| compound | space group | system | theory | remark | result |
|---|---|---|---|---|---|
| NH$_{3}$* + O* → NH$_{2}$* + OH* on NiAl(110) (Al/Ni termination) | - | - | harmonic transition-state theory on r2SCAN+rVV10//rev-vdW-DF2 | the same calculation in rev-vdW-DF2 missed its lab check on barriers | log10 of the forward rate constant in s⁻¹ (200 °C, per site at unit coverages) 4.3; log10 of the forward rate constant in s⁻¹ (300 °C, per site at unit coverages) 5.6; log10 of the forward rate constant in s⁻¹ (400 °C, per site at unit coverages) 6.5; log10 of the backward rate constant in s⁻¹ (300 °C, per site at unit coverages) 10.5 |
| the gas-phase dissociative electron attachment e⁻ + W(O)Me → WO⁻ + CH3 | - | - | CCSD(T)//ωB97X-D3(BJ) | not checked against measurements | thermochemical threshold energy at 0 K 1.60 eV |
| aqueous species Hf(C$_{2}$O$_{4}$)(OH)$_{3}$(H$_{2}$O)⁻ | - | distorted octahedral, singlet, ligand bound by 2 carboxyl O; ligand, in any protonation state: oxalate | ωB97M-V/SMD//B3LYP-D4 with no outer waters | - | lowest Wiberg bond order from Hf to the ligand's carboxyl O 0.42; highest Wiberg bond order from Hf to the ligand's carboxyl O 0.43; lowest Wiberg bond order from Hf to hydroxide 0.82; highest Wiberg bond order from Hf to hydroxide 0.84; Wiberg bond order from Hf to water 0.28 |
| clean Si(001)-(2×1) apart from the reaction site | - | reaction Cl* + H* → HCl(g) (recombinative desorption) at neighbouring atoms of two dimers in one row (Si-Cl and Sn-H), 2.36 nm² surface cell | RPBE//r2SCAN+rVV10 | not checked against measurements; a state with two lone dangling bonds may have a lower, spin-polarized form | reaction energy (to the separated products) 1.11 eV; reaction energy (to the adsorbed products, before desorption) 1.44 eV; desorption energy of the gaseous product -0.33 eV |
| Mo | Im-3m | H trapped at a vacancy | RPBE on rescaled r2SCAN geometries | not checked against measurements | log10 of the vacancies per host atom needed to trap half of the H (100 °C) -15.0; log10 of the vacancies per host atom needed to trap half of the H (400 °C) -8.7; log10 of the vacancies per host atom needed to trap half of the H (800 °C) -5.9 |
| Y-substituted wurtzite Al$_{0.67}$Sc$_{0.33}$N (8.33% cation-site substitution) | - | (0001) thin film, +2% epitaxial strain, one Al$_{28}$Sc$_{16}$Y$_{4}$N$_{48}$ SQS supercell, lowest unconstrained path found for ferroelectric switching of 48 f.u. | HSE06 on r2SCAN+rVV10 geometries | not checked against measurements | switching barrier 41.1 meV per formula unit |
| gaseous Zr(OH)2 | - | name: dihydroxozirconium | ωB97M-V//ωB97X-D3(BJ) | not checked against measurements; a ground state's spin is unsure | adiabatic ionization energy 6.05 eV; vertical electron affinity 0.56 eV; adiabatic electron affinity 0.65 eV |
| 5-layer stack of MoS2 in AbA BcB CaC AcA CbC stacking | - | sites labeled bottom to top, uppercase for anions and lowercase for cations | rev-vdW-DF2 with spin-orbit coupling | not checked against measurements | conduction band minimum relative to the vacuum above (at 0.53 of the way from Γ to K) -4.697 eV; share of the conduction band minimum on layer 1 from the bottom 28 %; share of the conduction band minimum on layer 2 from the bottom 37 %; share of the conduction band minimum on layer 3 from the bottom 24 %; share of the conduction band minimum on layer 4 from the bottom 10 %; share of the conduction band minimum on layer 5 from the bottom 2 % |
| non-crystalline In-Ga oxide of metal composition In:Ga = 1:1 | - | O atom (bonded to 3 Ga; to 2 In and 2 Ga without the defect; 1.57 Å from the defect) at an O vacancy (charge +2; the missing O was bonded to 1 In and 2 Ga; nearest metals In at 2.1 Å, Ga at 2.2 Å, Ga at 2.3 Å, Ga at 2.7 Å and Ga at 3.2 Å) | LAK on r2SCAN geometries | such values missed their lab check; a learned potential made the glass; includes a lasting rearrangement of the glass; the sign means little, as η is near 1 | quadrupole coupling C_Q of ¹⁷O -3.86 MHz |
| gas-phase dissociative ionization e⁻ + AlH(NMe2) → Al(NMe2) + H⁺ + 2 e⁻ | - | - | B2GP-PLYP-D3(BJ)//ωB97X-D3(BJ) | not checked against measurements | thermochemical threshold energy at 0 K 15.32 eV |
| the reaction SiCl3N(CH3)2* → SiCl2N(CH3)2* + Cl* on Si/Ti-terminated C54-TiSi2(131) (axes a < b < c) | - | - | r2SCAN+rVV10//rev-vdW-DF2 | not checked against measurements | reaction energy (each species adsorbed separately) -2.08 eV |
| W | Im-3m, No. 229 | [1-10]-oriented step edge on the (110) face, one atomic layer in height, derived from (3 3 -2) without reconstruction, steps separated by terraces of width 4.7 Å | GGA-PBEsol | such dipoles came out smaller than the few measured ones | step dipole moment per period (positive if it lowers the work function) 0.378 D |
| diamond cubic Si | Fd-3m | Sn on Si's site next to interstitial H, charge 0, spin 1/2, about C3v symmetry, nucleus: H with 1 Si at 1.56 Å, part of the defect, 4.39 Å from the atom with the most spin | DD-PBE0 on HSE06 geometries | this charge is never the stable one; sensitive to the k-mesh; rough, as it's sensitive to the k-mesh | isotropic ¹H hyperfine coupling a 123 MHz; axial ¹H hyperfine coupling b (A∥ = a + 2b) 0.22 MHz |
| gas-phase reaction e + SiBrI$_{3}$ → SiBrI$_{2}$ + I⁺ + 2e | - | - | r2SCAN-D4//ωB97X-D3(BJ) | not checked against measurements | thermochemical threshold energy at 0 K 13.09 eV |
| NH$_{2}$/NH-terminated β-Si$_{3}$N$_{4}$(0001) (6.0 NH$_{2}$/nm², 6.0 NH/nm²) | - | etch step (*N)2(*NH)Si(OCH3) + HF(g) → (*N)2SiF(OCH3)···*NH2 (HF adding across the Si-N back bond (to *NH)), 1.50 nm² surface cell | r2SCAN+rVV10 | charges from the smooth valence density | Bader charge of the reacting Si atom at the transition state 3.11 e; Bader charge of the reacting N atom at the transition state -1.86 e; Bader charge of the reacting F atom at the transition state -0.84 e; Bader charge of the reacting H atom at the transition state 0.54 e |
| gas-phase reaction AlCl2(NiPr2) → AlCl2(NHiPr) + propene | - | - | transition-state theory on ωB97M-V//PBE0-D3(BJ) | not checked against measurements | log10 of the high-pressure rate constant in s⁻¹ (200 °C) -18.9; log10 of the high-pressure rate constant in s⁻¹ (300 °C) -13.2; log10 of the high-pressure rate constant in s⁻¹ (400 °C) -9.2 |